{"compound": "CaSiTeO₆", "space_group": "P312", "method": "revTPSS", "density [g/cm³]": 4.48}
{"compound": "MnGaAl", "space_group": "Amm2", "method": "DFT (r2SCAN)", "density [g/cm³]": 5.16, "energy above competing phases [meV/atom]": 59, "cohesive energy [eV/atom]": 3.39, "states at Fermi level [per eV per atom]": 0.43}